First-principles data

DFT-LDA run on delta′-NTi2 finished: DOS within ~0.4 eV of EF = 0.464 states/eV per atom
MVS run on InGa2N2As (Imm2), neutral As vacancy, 30-atom cell finished: DOS within ~0.4 eV of EF = 0.130 states/eV per atom
SCAN+rVV10 run on Hf2Ge (I4/mcm), Pt substituting for Ge, 1 in 8 finished: DOS within ~0.4 eV of EF = 0.612 states/eV per atom
BEEF-vdW run on Pd2Au16In9 (I4mm), close pair finished: DOS within ~0.4 eV of EF = 0.326 states/eV per atom
DFT-LDA run on ordered Hf0.25Zr0.75N (P-6m2, no. 187), neutral N vacancy (next to 6 Zr), 32-atom simulation cell finished: DOS within ~0.4 eV of EF = 0.314 states/eV per atom
r²SCAN run on Nb2SiC (P63/mmc) finished: DOS within ~0.4 eV of EF = 0.345 states/eV per atom
HSE run on Rh2SnY (P63/mmc, no. 194), neutral Sn vacancy, 32-atom simulation cell finished: DOS within ~0.4 eV of EF = 0.502 states/eV per atom
TM run on HfTi3Ir2Al16 (I4mm) finished: DOS within ~0.4 eV of EF = 0.440 states/eV per atom
GGA-PBEsol run on Ge2Mg2SrZn2 (R-3m, no. 166) finished: DOS within ~0.4 eV of EF = 0.243 states/eV per atom
TM run on ordered Mo0.5W0.5B2 (Cm, no. 8) finished: DOS within ~0.4 eV of EF = 0.290 states/eV per atom
HSE run on Hf4Mn3Ru5Ta4 (P-43m, no. 215) finished: DOS within ~0.4 eV of EF = 0.200 states/eV per atom
GGA-PBEsol run on CaY3Ag4 (P4/mmm) finished: DOS within ~0.4 eV of EF = 0.721 states/eV per atom